DFT results

We ran DFT-r2SCAN on the (110) face of tetragonal Ga₂SbAs (I4̄2d) (remark: on (110), C next to Ga, H to Sb) and found that its dissociative adsorption barrier of gas-phase CH₄ (r2SCAN) is 1.786 eV, its r2SCAN E_act for CH₄_ads dissociation is 1.87 eV, its r2SCAN transition-state energy for CH₄ dissociation is 1.79 eV and its dissociative chemisorption energy of CH₄ with fragments on neighbouring sites at the r²SCAN level is 0.53 eV.

When the (001) face of tetragonal La₃Zn₂ (I4/mmm) is calculated with DFT-r2SCAN (remark: on (001), next to La), the dissociative adsorption barrier of gas-phase CH₄ (r2SCAN) is 0.85 eV and the r2SCAN transition-state energy for CH₄ dissociation is 0.85 eV.